First-principles data

formula  case  method  remark  initial-state O 1s binding-energy shift (relative to its element's mean in the defect-free film) [eV]  initial-state O 1s binding-energy shift (relative to the same atom without the defect) [eV]
a-InGaZnO₄ at a low density of 5.24 g/cm³  O atom (bonded to 2 In and 1 Ga; 3.74 Å from the defect) at interstitial H (charge -1; as a hydroxyl; nearest metals Ga at 2.5 Å, In at 2.6 Å, Zn at 2.8 Å, In at 3.0 Å and In at 3.1 Å)  r2SCAN  not checked against measurements; a learned potential made the glass; metals trap two of the electrons, and in HSE06 such forms are almost never as stable as charge +1; without the cell's charged background, about 0.2 eV higher per unit of positive charge; with the core hole its sign may differ  -0.23  0.09